First-principles data

CsK2OCl (space group P4/mbm) by DFT (LDA) => average volume per atom 26.4 Å³ per atom
LiAgAl₂Sn₂Se₈ (space group #44), uniaxial strain ∥ [001]: +1.5% by evGW0@PBEsol => theoretical band gap 0.66 eV
Mn₂FeAs (space group #216), (110) biaxial strain, ε = +3% by DFT (PBEsol) (remark: doubtful) => ρ 8.633 g/cm3, mean nearest-neighbor separation 2.416 Å, shortest Fe–neighbor distance in the first coordination shell 2.407 Å, longest center-to-vertex distance in the Fe coordination polyhedron 2.531 Å, strain perpendicular to the (110) plane -2.548 %
Sc3Ga (space group Pm-3m) by DFT (PBEsol) => average volume per atom 20.2 Å³ per atom
BaSrMgS2I2 (space group Cmmm) by MVS (remark: doubtful) => hole eff. mass (directional harmonic avg.) 0.827 m_e
NaFeP (space group #129) by DFT (PBEsol) => bulk modulus 57 GPa
Ta₈Li (space group #139) by PET-OMAD-S (machine-learned potential) => bulk modulus 164 GPa
wurtzite MgTe, uniaxial strain ∥ [112̄0]: -3% by hybrid DFT (HSE06) => mean ε_trans 0.954 %